HoPr3FeAl in F-43m
functional: GGA-PBE
remark: 4f levels left out
calculated gap between filled and empty bands at the mesh's k-points, which can be wider than the band gap (0 if under 0.1 eV): 0.00 eV

Co2TcO4 in No. 74
functional: r²SCAN
calculated gap between filled and empty bands at the mesh's k-points, which can be wider than the band gap (0 if under 0.1 eV): 0.00 eV

Ca5HfMn4O15 in No. 166
functional: PBE+U
calculated gap between filled and empty bands at the mesh's k-points, which can be wider than the band gap (0 if under 0.1 eV): 1.08 eV

CdFeSi2O6 in No. 15
functional: r²SCAN
calculated gap between filled and empty bands at the mesh's k-points, which can be wider than the band gap (0 if under 0.1 eV): 0.00 eV

SrNiMn3O8 in No. 166
functional: PBE+U
calculated gap between filled and empty bands at the mesh's k-points, which can be wider than the band gap (0 if under 0.1 eV): 1.20 eV

NaNiInF6 in P321
functional: r²SCAN
calculated gap between filled and empty bands at the mesh's k-points, which can be wider than the band gap (0 if under 0.1 eV): 3.16 eV

Lu2Co17B3 in No. 166
functional: GGA-PBE
calculated gap between filled and empty bands at the mesh's k-points, which can be wider than the band gap (0 if under 0.1 eV): 0.00 eV

Er3Co5Ni6B4 in No. 191
functional: GGA-PBE
remark: 4f levels left out
calculated gap between filled and empty bands at the mesh's k-points, which can be wider than the band gap (0 if under 0.1 eV): 0.00 eV

Li4VO4F in No. 9
functional: r²SCAN
calculated gap between filled and empty bands at the mesh's k-points, which can be wider than the band gap (0 if under 0.1 eV): 4.11 eV

ZnCrMnO4 in C2/c
functional: r²SCAN
calculated gap between filled and empty bands at the mesh's k-points, which can be wider than the band gap (0 if under 0.1 eV): 0.82 eV

Sr2RhVO6 in No. 225
functional: PBE+U
calculated gap between filled and empty bands at the mesh's k-points, which can be wider than the band gap (0 if under 0.1 eV): 0.23 eV

Ho5Fe6Co15C4 in No. 191
functional: GGA-PBE
remark: 4f levels left out
calculated gap between filled and empty bands at the mesh's k-points, which can be wider than the band gap (0 if under 0.1 eV): 0.00 eV

Y2FeGe4O12 in No. 2
functional: PBE+U
calculated gap between filled and empty bands at the mesh's k-points, which can be wider than the band gap (0 if under 0.1 eV): 2.20 eV

La3Fe7Si2 in No. 194
functional: GGA-PBE
calculated gap between filled and empty bands at the mesh's k-points, which can be wider than the band gap (0 if under 0.1 eV): 0.00 eV

CdNi2Nb2O9 in Cmc21
functional: PBE+U
calculated gap between filled and empty bands at the mesh's k-points, which can be wider than the band gap (0 if under 0.1 eV): 0.00 eV

Li3CoP2O8 in No. 11
functional: PBE+U
calculated gap between filled and empty bands at the mesh's k-points, which can be wider than the band gap (0 if under 0.1 eV): 1.30 eV